{"formula": "KPO3NH3", "sg": "P21/c", "case": "(011) surface, ending in O over OH", "xc": "r²SCAN", "occupied surface-state energy relative to the VBM [eV]": 0.72, "empty surface state depth below E_C [eV]": 0.27, "mean of the two principal surface stresses (tension positive) [N/m]": 0.1}
{"formula": "SrCaLaBiO6", "sg": "Pc", "case": "(010) surface, ending in O over O and LaO", "xc": "r²SCAN", "occupied surface-state energy relative to the VBM [eV]": 0.66, "empty surface state depth below E_C [eV]": 0.49, "mean of the two principal surface stresses (tension positive) [N/m]": 0.2}
{"formula": "orthorhombic Al3O3N", "sg": "Pnma, no. 62", "case": "(001)-oriented surface, outermost layer half a layer of Al2O4, subsurface Al", "xc": "r²SCAN", "occupied surface-state energy relative to the VBM [eV]": 0.20, "empty surface state depth below E_C [eV]": 0.46, "mean of the two principal surface stresses (tension positive) [N/m]": -0.5}
{"formula": "monoclinic LaGaTiO5", "sg": "C2/c, no. 15", "case": "(110)-oriented surface, outermost layer O, subsurface LaGaO", "xc": "r²SCAN", "occupied surface-state energy relative to the VBM [eV]": 0.26, "mean of the two principal surface stresses (tension positive) [N/m]": -0.1}
{"formula": "SrGa2Si2O8", "sg": "P21/c", "case": "(010) surface, ending in O (out of 3 O) over GaSiO2, 2 O (out of 3 O) and O", "xc": "r²SCAN", "occupied surface-state energy relative to the VBM [eV]": 0.79, "mean of the two principal surface stresses (tension positive) [N/m]": 1.2}
{"formula": "Ba2MgUO6", "sg": "Fm-3m", "case": "(100) surface, ending in half a plane of Ba2O2 over MgUO4", "xc": "r²SCAN", "occupied surface-state energy relative to the VBM [eV]": 0.20, "mean of the two principal surface stresses (tension positive) [N/m]": 1.0}
{"formula": "monoclinic KCrP2S7", "sg": "C2, no. 5", "case": "(10-1)-oriented surface, outermost layer S, subsurface S, P, S, KCrS3, S and P", "xc": "r²SCAN", "occupied surface-state energy relative to the VBM [eV]": 0.21, "mean of the two principal surface stresses (tension positive) [N/m]": 0.0}
{"formula": "GdAlO3", "sg": "R-3c", "case": "(10-14) surface, ending in O over GdAlO", "xc": "r²SCAN", "occupied surface-state energy relative to the VBM [eV]": 0.41, "mean of the two principal surface stresses (tension positive) [N/m]": 2.3}
{"formula": "kutnahorite (CaMn(CO3)2)", "case": "(0001)-oriented surface, outermost layer half a layer of Ca, subsurface CO3", "xc": "r²SCAN+U", "occupied surface-state energy relative to the VBM [eV]": 0.43, "empty surface state depth below E_C [eV]": 0.21, "mean of the two principal surface stresses (tension positive) [N/m]": 0.2}
{"formula": "monoclinic calcium pyrotantalate", "sg": "C2/m, no. 12", "case": "(021)-oriented surface, outermost layer O, subsurface O", "xc": "r²SCAN", "occupied surface-state energy relative to the VBM [eV]": 0.72, "empty surface state depth below E_C [eV]": 0.11, "mean of the two principal surface stresses (tension positive) [N/m]": 0.2}
{"formula": "MgTa2N4", "sg": "Cmcm", "case": "(001) surface, ending in half a plane of MgN over N", "xc": "r²SCAN", "occupied surface-state energy relative to the VBM [eV]": 0.52, "mean of the two principal surface stresses (tension positive) [N/m]": -1.9}
{"formula": "wolframite indium tantalate", "case": "(001)-oriented surface, outermost layer O, subsurface O and InTa", "xc": "r²SCAN", "occupied surface-state energy relative to the VBM [eV]": 0.60, "empty surface state depth below E_C [eV]": 0.33, "mean of the two principal surface stresses (tension positive) [N/m]": 1.3}
{"formula": "orthorhombic CaInAlS4", "sg": "Cmcm, no. 63", "case": "(010)-oriented surface, outermost layer 2 S, subsurface InAl", "xc": "r²SCAN", "occupied surface-state energy relative to the VBM [eV]": 0.13, "mean of the two principal surface stresses (tension positive) [N/m]": 0.8}
{"formula": "δ-GeS2", "sg": "I41/acd", "case": "(110) surface, ending in half a plane of S over GeS", "xc": "r²SCAN+rVV10", "occupied surface-state energy relative to the VBM [eV]": 0.71, "empty surface state depth below E_C [eV]": 0.58, "mean of the two principal surface stresses (tension positive) [N/m]": 0.1}
{"formula": "orthorhombic ZnAlON", "sg": "Pca2_1, no. 29", "case": "(010)-oriented surface, outermost layer ZnO, subsurface AlN", "xc": "r²SCAN", "occupied surface-state energy relative to the VBM [eV]": 0.11, "mean of the two principal surface stresses (tension positive) [N/m]": -0.1}
{"formula": "monoclinic Mg5NiO6", "sg": "C2/m, no. 12", "case": "(111)-oriented surface, outermost layer Mg2O2, subsurface MgNiO2", "xc": "r²SCAN+U", "occupied surface-state energy relative to the VBM [eV]": 0.45, "empty surface state depth below E_C [eV]": 0.97, "mean of the two principal surface stresses (tension positive) [N/m]": 1.6}
{"formula": "SnF3", "sg": "Fm-3m", "case": "(100) surface, ending in F over Sn2F4", "xc": "r²SCAN", "occupied surface-state energy relative to the VBM [eV]": 0.21, "mean of the two principal surface stresses (tension positive) [N/m]": 0.9}
{"formula": "cubic Ga4SbAs3", "sg": "P-43m, no. 215", "case": "(210)-oriented surface, outermost layer half a layer of SbAs, subsurface Ga", "xc": "r²SCAN+rVV10", "occupied surface-state energy relative to the VBM [eV]": 0.53, "mean of the two principal surface stresses (tension positive) [N/m]": 0.8}
{"formula": "orthorhombic calcium pyroborate", "sg": "P2_12_12_1, no. 19", "case": "(100)-oriented surface, outermost layer CaO2 (out of Ca2BO4), subsurface B, half a layer of O, BO (out of Ca2BO4), Ca2O3 (out of Ca2BO4), B, half a layer of O, CaBO2 (out of Ca2BO4) and Ca2BO4", "xc": "r²SCAN", "occupied surface-state energy relative to the VBM [eV]": 0.26, "empty surface state depth below E_C [eV]": 0.50, "mean of the two principal surface stresses (tension positive) [N/m]": 0.3}
{"formula": "orthorhombic KNOF2", "sg": "Pnma, no. 62", "case": "(001)-oriented surface, outermost layer O, subsurface K", "xc": "r²SCAN", "occupied surface-state energy relative to the VBM [eV]": 0.21, "mean of the two principal surface stresses (tension positive) [N/m]": 0.0}
{"formula": "monoclinic silicon diselenide", "sg": "P2_1/c, no. 14", "case": "(110)-oriented surface, outermost layer Se, subsurface Se and SiSe2", "xc": "r²SCAN+rVV10", "occupied surface-state energy relative to the VBM [eV]": 0.11, "mean of the two principal surface stresses (tension positive) [N/m]": 0.0}
{"formula": "orthorhombic Sr3InP3", "sg": "Pnma, no. 62", "case": "(101)-oriented surface, outermost layer Sr (out of SrP), subsurface P (out of SrP) and Sr", "xc": "r²SCAN+rVV10", "occupied surface-state energy relative to the VBM [eV]": 0.27, "empty surface state depth below E_C [eV]": 0.23, "mean of the two principal surface stresses (tension positive) [N/m]": -0.1}
{"formula": "orthorhombic GaAlO3", "sg": "Pna2_1, no. 33", "case": "(010)-oriented surface, outermost layer half a layer of O, subsurface half a layer of O, Al, Ga2AlO3, O, O, Ga2AlO3, Al and 2 O", "xc": "r²SCAN", "occupied surface-state energy relative to the VBM [eV]": 0.93, "empty surface state depth below E_C [eV]": 0.96, "mean of the two principal surface stresses (tension positive) [N/m]": 1.7}
{"formula": "hexagonal zinc sulfide", "sg": "P6_3mc, no. 186", "case": "(10-10)-oriented surface, outermost layer Zn5S5, subsurface Zn6S6", "xc": "r²SCAN", "occupied surface-state energy relative to the VBM [eV]": 1.85, "mean of the two principal surface stresses (tension positive) [N/m]": -0.1}
{"formula": "Na2ThF6", "sg": "P321", "case": "(10-11) surface, ending in half a plane of F over F and NaF", "xc": "r²SCAN", "occupied surface-state energy relative to the VBM [eV]": 0.75, "mean of the two principal surface stresses (tension positive) [N/m]": 0.0}
{"formula": "CsNH2SO3", "sg": "P21/c", "case": "(001) surface, ending in half a plane of H over HO", "xc": "r²SCAN", "occupied surface-state energy relative to the VBM [eV]": 0.16, "mean of the two principal surface stresses (tension positive) [N/m]": 0.2}
{"formula": "cubic perovskite potassium manganese fluoride", "case": "(110)-oriented surface, outermost layer half a layer of F, subsurface KMnF", "xc": "r²SCAN+U", "occupied surface-state energy relative to the VBM [eV]": 0.18, "empty surface state depth below E_C [eV]": 0.12, "mean of the two principal surface stresses (tension positive) [N/m]": 0.5}
{"formula": "kagome-staircase nickel orthovanadate", "case": "(110)-oriented surface, outermost layer O, subsurface half a layer of O and NiVO", "xc": "r²SCAN+U", "occupied surface-state energy relative to the VBM [eV]": 0.36, "empty surface state depth below E_C [eV]": 0.18, "mean of the two principal surface stresses (tension positive) [N/m]": 0.3}
{"formula": "monoclinic CaLaAl3O7", "sg": "P2_1, no. 4", "case": "(001)-oriented surface, outermost layer O, subsurface LaAlO", "xc": "r²SCAN", "occupied surface-state energy relative to the VBM [eV]": 1.03, "mean of the two principal surface stresses (tension positive) [N/m]": -0.2}
{"formula": "cubic Pb2MgTeO6", "sg": "Fm-3m, no. 225", "case": "(100)-oriented surface, outermost layer half a layer of Pb2O2, subsurface MgTeO4", "xc": "r²SCAN", "occupied surface-state energy relative to the VBM [eV]": 0.35, "mean of the two principal surface stresses (tension positive) [N/m]": 1.5}
{"formula": "K3NbS4", "sg": "Pnma", "case": "(001) surface, ending in KS over 2 S, Nb and 2 K", "xc": "r²SCAN+rVV10", "occupied surface-state energy relative to the VBM [eV]": 0.61, "mean of the two principal surface stresses (tension positive) [N/m]": 0.3}
{"formula": "monoclinic C8H10Cl2MnN4O2", "sg": "C2/c, no. 15", "case": "(010)-oriented surface, outermost layer 2 Cl, subsurface 4 H (out of C2H4N2), 2 H, 2 O (out of MnC2H2O2), MnC2H2 (out of MnC2H2O2), C2N2 (out of C2H4N2) and 2 C", "xc": "r²SCAN+rVV10", "occupied surface-state energy relative to the VBM [eV]": 0.67, "mean of the two principal surface stresses (tension positive) [N/m]": 0.1}